When the conversion of adsorbed Ru(CH₂CHCH₂) and adsorbed oxygen into adsorbed Ru(CH₂CHCH) and adsorbed OH on Ru(0001) is calculated with r2SCAN+rVV10//rev-vdW-DF2 (remark: this method puts whole depositions too far uphill), the reaction energy (each species adsorbed separately) is 0.45 eV.
We ran optB88-vdW//rev-vdW-DF2 on OH* dissociation to H* and O* on the Mo(321) surface (remark: not checked against measurements) and found that its reaction energy (each species adsorbed separately) is -0.78 eV.